DFT results

Task: estimate the r2SCAN+rVV10 result for the band of the symmetric N-H stretch of NH2 bonded to Si (one mode per cell) at the reacting site after the step N-H* + Hf(NMe2)4 → N-Hf(NMe2)3* + HNMe2 on β-Si<sub>3</sub>N<sub>4</sub>(0001) covered with NH<sub>2</sub> (6.0 nm⁻²) and NH (6.0 nm⁻²) (cell area 1.5 nm²) (remark: not checked against measurements; the product may have lower forms).
Answer: absolute IR intensity A per cell (E-field perpendicular to the surface) 0.8 km/mol

Q: What does r2SCAN+rVV10 give for the band of the antisymmetric C-H stretch of CH3 bonded to N (the higher in wavenumber of 2 such; one mode per cell) at the reacting site after the step O-H* + (O)2Hf(NEtMe)2* → (O)3Hf(NEtMe)* + HNEtMe (earlier: Hf(NEtMe)4 binds at O-H and loses NEtMe as HNEtMe, then the grafted group loses NEtMe as HNEtMe to another O-H) on amorphous SiO<sub>2</sub> with a surface OH density of 4.1 nm⁻² (cell area 1.5 nm²) (remark: not checked against measurements; one small patch, and a learned potential made the glass; the product may have lower forms)?
A: The absolute IR intensity A per cell (E-field perpendicular to the surface) is 5.4 km/mol.

Task: estimate the DFT (PBEsol) result for the band of the antisymmetric C-H stretch of CH3 bonded to C (3 modes per cell) at the reacting site after the step O-H* + AlEt3 → O-AlEt2* + C2H6 on hydroxylated (-111)-oriented monoclinic HfO<sub>2</sub> surface with 2.3 × 10¹⁴ terminal and 2.3 × 10¹⁴ bridging OH per cm² (cell area 1.3 nm²) (remark: not checked against measurements; the product may have lower forms).
Answer: absolute IR intensity A per cell (E-field perpendicular to the surface) 32 km/mol

Q: What does DFT (PBEsol) give for the band of the antisymmetric C-H stretch of CH3 bonded to N (2 modes per cell) at the reacting site after the step SiMe3(NMe2) → SiMe3* + NMe2* on adsorbate-free Ge(100) with tilted dimers in a p(2×2) arrangement (cell area 1.3 nm²) (remark: not checked against measurements; the product may have lower forms; rough, from few k-points)?
A: The I<sub>IR</sub> per cell (in-plane, x + y) is 37 km/mol.

Task: estimate the rev-vdW-DF2 result for the band of the bend of CH bonded to two C and two Mo (mixed with the C-C stretch of CH bonded to two C and Mo; the highest in wavenumber of 7 such; one mode per cell) at the reacting site before the step C5H5* → C5H4* + H* (earlier: Cp is adsorbed alone) on bare Mo(110) (1.1 nm² cell) (remark: not checked against measurements).
Answer: absolute IR intensity A per cell (E-field perpendicular to the surface) 0.0 km/mol

Task: estimate the rev-vdW-DF2 result for the band of the wag of CH2 bonded to C and Ru (2 modes per cell) at the reacting site after the step Ru(dmbd)(CO)3 → Ru(dmbd)(CO)2* + CO* (dmbd = 2,3-dimethylbutadiene) on clean W(110) (cell area 1.1 nm²) (remark: not checked against measurements; the product may have lower forms).
Answer: absolute IR intensity A per cell (E-field perpendicular to the surface) 0.1 km/mol

Q: What does rev-vdW-DF2 give for the band of the bend of CH bonded to two C, Pt and Ru (mixed with the C-C stretch of CH bonded to two C, Pt and Ru; the 5th highest in wavenumber of 8 such; 2 modes per cell) at the reacting site after the step Pt(MeCp)Me3 → C9H15Pt* + H* (Pt(MeCp)Me3 dissociates at a C-H bond of the ring's methyl) on bare Ru(0001) (1.0 nm² cell) (remark: not checked against measurements; the product may have lower forms)?
A: The absolute IR intensity A per cell (E-field perpendicular to the surface) is 2.6 km/mol.

Q: What does DFT (PBEsol) give for the band of the symmetric C-H stretch of CH3 bonded to N (6 modes per cell) at the reacting site after the step O-H* + Hf(NMe2)4 → O-Hf(NMe2)3* + HNMe2 on Si<sub>0.5</sub>Ge<sub>0.5</sub>(100) with each dimer bearing OH at its Si end and H at its Ge end, on alternating sides from dimer to dimer along the row (cell area 1.2 nm²) (remark: not checked against measurements; one random arrangement of the alloy; the product may have lower forms)?
A: The absolute IR intensity A per cell (E-field perpendicular to the surface) is 90 km/mol.

Task: estimate the DFT (PBEsol) result for the band of the Mo-F stretch of F bonded to Al and Mo (the 2nd highest in wavenumber of 3 such; one mode per cell) at the reacting site after the step MoF6 → MoF5* + F* on clean Al(111) (cell area 1.1 nm²) (remark: not checked against measurements; the product may have lower forms).
Answer: absolute IR intensity A per cell (E-field perpendicular to the surface) 0.1 km/mol

Q: What does DFT (PBEsol) give for the band of the umbrella of CH3 bonded to N (mixed with the antisymmetric deformation of CH3 bonded to Si; 2 modes per cell) at the reacting site before the step O-H* + O-SiMe2(NMe2)* → (O)2SiMe2* + HNMe2 (earlier: SiMe2(NMe2)2 binds at O-H and loses NMe2 as HNMe2) on amorphous InGaZnO4 with 6.9 OH per nm² (1.2 nm² cell) (remark: not checked against measurements; one small patch, and a learned potential made the glass; rough, from few k-points)?
A: The I<sub>IR</sub> per cell (in-plane, x + y) is 5.3 km/mol.

Task: estimate the DFT (PBEsol) result for the band of the bend of CH bonded to two C (the 6th highest in wavenumber of 9 such; one mode per cell) at the reacting site after the step O-H* + SiPh(OMe)3 → O-SiPh(OMe)2* + MeOH on hydroxylated α-Al<sub>2</sub>O<sub>3</sub>(0001) with a bridging OH density of 15.3 nm⁻² (cell area 1.4 nm²) (remark: not checked against measurements; the product may have lower forms; rough, from few k-points).
Answer: I<sub>IR</sub> per cell (in-plane, x + y) 3.0 km/mol

Q: What does DFT (PBEsol) give for the band of the rock of SH2 bonded to Zn (mixed with the wag of SH2 bonded to Zn; the higher in wavenumber of 2 such; one mode per cell) at the reacting site before the step S-H* + HfCl4 → S-HfCl3* + HCl on zinc-blende ZnS(110), with one H2S for each top Zn, a third of them split into SH and H (1.2 nm² cell) (remark: not checked against measurements)?
A: The absolute IR intensity A per cell (E-field perpendicular to the surface) is 0.1 km/mol.

Q: What does r2SCAN+rVV10 give for the band of the Hf-O stretch of O bonded to Hf and Si (mixed with the motion of the slab's own bonds; Si-O stretch of O bonded to Hf and Si; one mode per cell) at the reacting site before the step O-H* + O-HfCl3* → (O)2HfCl2* + HCl (earlier: HfCl4 binds at O-H and loses Cl as HCl) on Si(100)-(2×1), with one OH and one H on each dimer, and every OH on the same side of the row (1.2 nm² cell) (remark: not checked against measurements)?
A: The absolute IR intensity A per cell (E-field perpendicular to the surface) is 2.9 km/mol.

Q: What does rev-vdW-DF2 give for the band of the symmetric C-H stretch of CH3 bonded to Si (3 modes per cell) at the reacting site after the step SiHMe3 → SiMe3* + H* on clean Ir(111) (cell area 1.0 nm²) (remark: not checked against measurements; the product may have lower forms)?
A: The absolute IR intensity A per cell (E-field perpendicular to the surface) is 1.1 km/mol.

Q: What does rev-vdW-DF2 give for the band of the Si-O stretch of OH bonded to Si (the lower in wavenumber of 2 such; 8 modes per cell) at the reacting site before the step O-H* + MoO2Cl2 → O-MoO2Cl* + HCl on 4H-SiC(0001) surface with each topmost Si atom terminated by one OH group (cell area 1.0 nm²) (remark: not checked against measurements; an idealized termination)?
A: The absolute IR intensity A per cell (E-field perpendicular to the surface) is 0.8 km/mol.